Crystal	Symmetry	Functional	Formation energy [eV/atom]
CoNi$_{3}$Si$_{8}$	Pm$\bar{3}$m	r2SCAN	-0.41
Mg$_{2}$Zr$_{2}$N	P$\bar{3}$m1	vdW-DF-cx	-0.81
CuBS2	I-42d	r2SCAN	-0.45
LaCuBeSi$_{2}$S$_{7}$	P3$_{1}$	r2SCAN	-1.08
Hf$_{4}$Ga$_{2}$N	P4/mmm	r2SCAN	-0.78
NaPaN2	I41/amd	r2SCAN	-1.44
Mg$_{4}$Zn$_{4}$TeS$_{7}$	F$\bar{4}$3m	r2SCAN	-1.24
Na$_{3}$Zn$_{2}$Al$_{3}$S$_{8}$	P$\bar{4}$	r2SCAN	-1.26